HSEsol run on Ca2Zn2Bi3 (P-1) (remark: doubtful: the average over energy may be far from the value at the Fermi level itself, and can even change the other way) finished: electronic DOS in a window of about ±0.4 eV centered on the Fermi energy = 0.072 states/eV per atom
HSE12s run on BaNb₅O₈ (P4/m) finished: electronic DOS in a window of about ±0.4 eV centered on the Fermi energy = 0.132 states/eV per atom
r2SCAN+D3(BJ)-ATM run on Hf3TiBi4 (Pmmn) finished: electronic DOS in a window of about ±0.4 eV centered on the Fermi energy = 0.719 states/eV per atom
r2SCAN+SOC run on Ba₂Cu₆P₃ (P6̄2m), La-on-Ba substitution, on 1 of 6 sublattice sites finished: electronic DOS in a window of about ±0.4 eV centered on the Fermi energy = 0.232 states/eV per atom
GGA-PBEsol run on Mg₄Ta₃TiN₈ (R3̄m) finished: electronic DOS in a window of about ±0.4 eV centered on the Fermi energy = 0.268 states/eV per atom
HISS run on Ti2CoNi2Si4 (P3m1), neutral Ni-on-Co antisite, 36-atom cell finished: electronic DOS in a window of about ±0.4 eV centered on the Fermi energy = 0.171 states/eV per atom
r²SCAN run on MnZnFe₄O₈ (F4̄3m), Pt-on-Fe substitution, on 1 of 8 sublattice sites (remark: doubtful: the average over energy may be far from the value at the Fermi level itself, and can even change the other way) finished: electronic DOS in a window of about ±0.4 eV centered on the Fermi energy = 0.268 states/eV per atom, electron spin polarization in an energy window around EF = -75.83 %
r²SCAN run on Hf₇TiC₂N₂ (Pmm2), Zr-on-Hf substitution (site 4 of 5), on 1 of 21 sublattice sites finished: electronic DOS in a window of about ±0.4 eV centered on the Fermi energy = 0.455 states/eV per atom
GGA-PBEsol run on Mo₂Cr₂CN₃ (P3m1), vanadium-on-Cr substitution (site 1 of 2), 25% V doping finished: electronic DOS in a window of about ±0.4 eV centered on the Fermi energy = 0.453 states/eV per atom
GGA-PBEsol run on Pb₂CGe (R3m), N-on-C substitution, 14.3% N doping finished: electronic DOS in a window of about ±0.4 eV centered on the Fermi energy = 0.326 states/eV per atom
HISS run on Ta2Sn4Pt2PSe15 (P3m1), far pair finished: electronic DOS in a window of about ±0.4 eV centered on the Fermi energy = 0.209 states/eV per atom
r2SCAN+SOC run on Ta₅TiC₅Si (Cm), neutral interstitial C, supercell size: 36 atoms finished: electronic DOS in a window of about ±0.4 eV centered on the Fermi energy = 0.326 states/eV per atom
r2SCAN+D3(BJ)-ATM run on La₆Ge₂AsTe₃ (P1̄) finished: electronic DOS in a window of about ±0.4 eV centered on the Fermi energy = 0.262 states/eV per atom
r²SCAN run on Li₄Ba₂Cd₄Si₃Ge (Cm) finished: electronic DOS in a window of about ±0.4 eV centered on the Fermi energy = 0.221 states/eV per atom
vdW-DF2 run on NbW₃Se₆Te₂ (P3m1) finished: electronic DOS in a window of about ±0.4 eV centered on the Fermi energy = 0.263 states/eV per atom
r²SCAN run on A15 trichromium silicide, In-on-Cr substitution, on 1 of 24 sublattice sites finished: electronic DOS in a window of about ±0.4 eV centered on the Fermi energy = 0.699 states/eV per atom
HSE run on VTiTaC₃ (P3m1), neutral Ti vacancy, supercell size: 24 atoms finished: electronic DOS in a window of about ±0.4 eV centered on the Fermi energy = 0.250 states/eV per atom
SG4 run on BaMg₂AuAg (I4mm) finished: electronic DOS in a window of about ±0.4 eV centered on the Fermi energy = 0.523 states/eV per atom
GGA-PBEsol run on MgV2O4 (I41/amd), Pd substituting for V, 1 in 8 finished: electronic DOS in a window of about ±0.4 eV centered on the Fermi energy = 0.556 states/eV per atom, electron spin polarization in an energy window around EF = -5.60 %, total spin magnetic moment of the cell = 1.074 Bohr magnetons, maximum local spin moment = 1.338 Bohr magnetons
r²SCAN run on TaNb₃W₃Mo (R3m), Hf-on-Ta substitution, on 1 of 4 sublattice sites finished: electronic DOS in a window of about ±0.4 eV centered on the Fermi energy = 0.757 states/eV per atom
HSE12+SOC run on ScNiAl₄ (P2₁/m), Hg-on-Al substitution (4-fold site), on 1 of 16 sublattice sites finished: electronic DOS in a window of about ±0.4 eV centered on the Fermi energy = 0.241 states/eV per atom
HISS run on Ba₅Sr₄Ca₄ (P1̄), neutral Ba vacancy (site 1 of 3), supercell size: 26 atoms finished: electronic DOS in a window of about ±0.4 eV centered on the Fermi energy = 1.161 states/eV per atom
DFT-LDA run on Nb₃Ti₅C₈ (R3m) finished: electronic DOS in a window of about ±0.4 eV centered on the Fermi energy = 0.279 states/eV per atom
r2SCAN+SOC run on Sr₂ZnGa₄Ge₃ (P4̄m2), neutral Zn on the Ge site (5-fold site), supercell size: 30 atoms finished: electronic DOS in a window of about ±0.4 eV centered on the Fermi energy = 0.291 states/eV per atom
r²SCAN run on HfCrPt₆ (P4/mmm), neutral Cr vacancy, supercell size: 32 atoms finished: electronic DOS in a window of about ±0.4 eV centered on the Fermi energy = 0.822 states/eV per atom, electron spin polarization in an energy window around EF = 29.64 %, total spin magnetic moment of the cell = 9.005 Bohr magnetons, maximum local spin moment = 3.359 Bohr magnetons
r²SCAN run on ZrAg₂ (I4/mmm) finished: electronic DOS in a window of about ±0.4 eV centered on the Fermi energy = 0.514 states/eV per atom
GGA-PBEsol run on Ti₅Mn₃In (Imm2) finished: electronic DOS in a window of about ±0.4 eV centered on the Fermi energy = 1.023 states/eV per atom
GGA-PBEsol run on Mo₃Ru₅ (P6̄m2) finished: electronic DOS in a window of about ±0.4 eV centered on the Fermi energy = 0.940 states/eV per atom
vdW-DF2 run on Sr2Pd2CuGe3 (Pm) finished: electronic DOS in a window of about ±0.4 eV centered on the Fermi energy = 0.538 states/eV per atom
WC run on MgYAlGe₂ (P3m1), As-on-Ge substitution (next to 1 Al, 3 Mg and 3 Y), on 1 of 12 sublattice sites (remark: doubtful) finished: electronic DOS in a window of about ±0.4 eV centered on the Fermi energy = 0.182 states/eV per atom
PBEsol+U run on FeBiO₄ (Cmmm) finished: electronic DOS in a window of about ±0.4 eV centered on the Fermi energy = 0.107 states/eV per atom, electron spin polarization in an energy window around EF = 18.36 %, maximum local spin moment = 4.389 Bohr magnetons
mBEEF run on LiMn₃S₄F₂ (P3̄m1), P-on-S substitution (3-fold site), on 1 of 12 sublattice sites finished: electronic DOS in a window of about ±0.4 eV centered on the Fermi energy = 0.320 states/eV per atom, electron spin polarization in an energy window around EF = 85.22 %, total spin magnetic moment of the cell = 35.11 Bohr magnetons, maximum local spin moment = 4.359 Bohr magnetons